Simulation summary

PBE run on NbTaLu₂O₈ [P2], -1.2% biaxial strain in the (010) plane (remark: doubtful) finished: energy relative to the unstrained structure = 3.602 meV/atom
r²SCAN run on NiSi₂ (nickel disilicide) [I4/mmm] finished: Fermi-level density of states = 0.471 states/eV per atom, mean magnitude of the group velocity on the Fermi surface = 7.108 10⁵ m/s, relative energy (fluorite-type polymorph taken as zero) = 459.1 meV/atom
PBE run on VFeSr₂O₆ [P4/mmm], at 16 GPa finished: density of states within about 0.2 eV of the Fermi energy = 0.244 states/eV per atom, spin polarisation near the Fermi level = -40.85 %, maximum local spin moment = 2.316 μB
PET-OMAD-S (machine-learned potential) run on TiSiC₂ [R3m] finished: cell volume per atom = 11.6 Å3/atom
PET-OMAD-S (machine-learned potential) run on Ga₃In₅Te₈ [C2] finished: ΔEf = -0.23 eV per atom
r²SCAN run on φ-In₂Ag [I4/mcm], -0.8% biaxial strain in the (001) plane (remark: doubtful: the k-mesh, or the interpolation on it, may be too coarse) finished: unit-cell edge length a = 6.803 Å, unit-cell parameter c = 5.781 Å, smallest first-neighbour distance of silver = 2.891 Å, distance from Ag to its farthest first-shell neighbor = 2.949 Å, strain perpendicular to the (001) plane = 0.668 %; vs expt.: unstrained In2Ag (CuAl2 type, I4/mcm): a = 6.883, c = 5.615 Å
PBE+D3(BJ) run on Al₈Te₂Se₃S₃ [P3m1], on the lattice of Ga8Te2Se3S3 finished: average nearest-neighbour interatomic distance = 2.462 Å, mean bond length between the Al site and its 4 nearest neighbours = 2.489 Å
rev-vdW-DF2 run on orthorhombic SiSe2 [Ibam], +3% biaxial strain in the (100) plane, other dimensions held finished: CBM effective mass = 0.65 m0
rigid-ion Morse (force field) run on TiZrSr₂O₆ [P4/mbm] finished: cell volume per atom = 13.1 Å3/atom
PBEsol run on CoRu₇ [Amm2] finished: unit-cell edge length a = 2.675 Å, cell length b = 8.400 Å, unit-cell parameter c = 9.219 Å, ρ = 12.29 g/cm3, average nearest-neighbour interatomic distance = 2.584 Å, smallest first-neighbour distance of ruthenium = 2.575 Å
r²SCAN run on Y3Sc4N7 [R-3m], R-3m order with 14% unlike pairs finished: ρ = 5.059 g/cm3, average nearest-neighbour interatomic distance = 2.331 Å, unit-cell edge length a = 3.306 Å, unit-cell parameter c = 56.66 Å
PBE run on Mo6CoIr [Pm-3], +1.5% biaxial strain in the (111) plane finished: density of states within about 0.2 eV of the Fermi energy = 1.245 states/eV per atom, spin polarisation near the Fermi level = -11.52 %, maximum local spin moment = 1.235 μB, energy relative to the unstrained structure = 7.000 meV/atom, mean in-plane stress σ∥ (positive = tensile) = 5.038 GPa
PBEsol run on SnPbTe₂ [P4/mmm], +0.75% uniaxial strain along [100] finished: unit-cell parameter c = 6.370 Å, ρ = 7.444 g/cm3, average nearest-neighbour interatomic distance = 3.185 Å, smallest first-neighbour distance of tin = 3.185 Å, distance from Sn to its farthest first-shell neighbor = 3.190 Å, avg. transverse strain εT = -0.230 %
LDA run on SnHg2SeTe2 [P3m1] finished: density of states within about 0.2 eV of the Fermi energy = 0.275 states/eV per atom
optB88-vdW run on Sn₂CaSrO₆ [I4̄2m] (remark: doubtful: it includes the strain energy of another functional's geometry) finished: ΔEf = -2.38 eV per atom
LAK run on HfZrSrBaO₆ [F4̄3m] finished: ΔEf = -3.70 eV per atom